Calculated properties

Formula & System & Functional & Remark & Result \\
\hline
aqueous cleavage of the Si-O bond of Si(CH3)(OH)2-OSiH3 (a cluster model of a low-k organosilicate) by water (helped by F⁻) & explicit solvation by 3 further H2O, 1 mol dm⁻³ etchant, by an associative mechanism & ωB97M-V/C-PCM//B3LYP-D4 & this method missed its lab check; the change with temperature is unreliable & log10 of the Eyring rate per bond in s⁻¹ (80 °C, 1 mol/L of etchant) -1.3 \\
the aqueous cleavage of the Zr-O bond of ZrF3-OZr(OH)3 (a cluster model of ZrO2) by HF & 3 further explicit waters, etchant at 1 mol/L, a path on which the metal first binds the new group & ωB97M-V/C-PCM//B3LYP-D4 & this method missed its lab check; the change with temperature is unreliable; the metal has fewer neighbors than in many solids, so may react far more easily than its film; the metal may hold too few waters; ωB97M-V's barriers on metals are below measured ones; forms with a further bridge, which can be much lower, were left out & log10 of the Eyring rate per bond in s⁻¹ (80 °C, 1 mol/L of etchant) -0.3 \\
cleavage of the scandium-nitrogen (Sc-N) bond of the ScN model cluster Sc(OH)2(H2O)-NHSc(OH)2(H2O) by H2O2 in water, the O-O bond of H2O2 remaining whole & 3 additional explicit waters, etchant concentration 1 mol/L, via initial coordination of the entering group to the metal & r2SCAN-D4/SMD//B3LYP-D4 & this method missed its lab check; the change with temperature is unreliable; the metal has fewer neighbors than in many solids, so may react far more easily than its film; the metal may hold too few waters; ωB97M-V's barriers on metals are below measured ones; forms with a further bridge, which can be much lower, were left out & log10 of the Eyring rate per bond in s⁻¹ (80 °C, 1 mol/L of etchant) 5.5 \\
the aqueous cleavage of the Si-Si bond of Si(OH)3-Si(SiH3)3 (a cluster model of silicon) by water & 3 further explicit waters, in pure water, associative path & r2SCAN-D4/SMD//B3LYP-D4 & this method missed its lab check; the change with temperature is unreliable & log10 of the Eyring rate per bond in s⁻¹ (80 °C, in pure water) 2.7; log10 of the Eyring rate per bond in s⁻¹ (160 °C, in pure water) 3.1 \\
Si-Si oxidation in SiH(OH)2-SiH3 (Si cluster model) by aqueous H2O2 + NH3 & 3 extra waters included explicitly, relative to the preassociated etchant at 1 M, multistep oxidation path & DLPNO-CCSD(T)/CBS//B3LYP-D4 plus ωB97M-V/SMD solvation & this method missed its lab check; the change with temperature is unreliable & log10 of the Eyring rate per bond in s⁻¹ (80 °C, 1 mol/L of preassociated etchant) 4.0 \\
the aqueous cleavage of the Si-H bond of Si(GeH3)2F-H (a cluster model of SiGe) by OH⁻ & 3 further explicit waters, etchant at 1 mol/L, associative path & r2SCAN-D4/SMD//B3LYP-D4 & this method missed its lab check; the change with temperature is unreliable & log10 of the Eyring rate per bond in s⁻¹ (80 °C, 1 mol/L of etchant) 6.6 \\
Si nitride Si-N scission by H3PO4 (Si(OH)3-NHSiH3 cluster, aqueous phase) & explicit solvation by 6 further H2O, 1 mol dm⁻³ etchant, by an associative mechanism & r2SCAN-D4/SMD//B3LYP-D4 & this method missed its lab check; the change with temperature is unreliable; ωB97M-V's Si-N barriers are far below those from measured etch rates & log10 of the Eyring rate per bond in s⁻¹ (80 °C, 1 mol/L of etchant) 6.2; log10 of the Eyring rate per bond in s⁻¹ (160 °C, 1 mol/L of etchant) 5.4 \\
Nb–N bond breaking by acid (H3O⁺) hydrolysis at an oxidized niobium nitride surface in water (cluster model: NbO(OH)2-NHNbO(OH)2) & 3 extra explicit H2O, [etchant] = 1 M, hydrolysis pathway & LC-ωPBE-D3(BJ)/SMD//B3LYP-D4 & this method missed its lab check; the change with temperature is unreliable; the metal has fewer neighbors than in many solids, so may react far more easily than its film; the metal may hold too few waters; ωB97M-V's barriers on metals are below measured ones; forms with a further bridge, which can be much lower, were left out & log10 of the Eyring rate per bond in s⁻¹ (80 °C, 1 mol/L of etchant) 9.1; log10 of the Eyring rate per bond in s⁻¹ (160 °C, 1 mol/L of etchant) 10.0 \\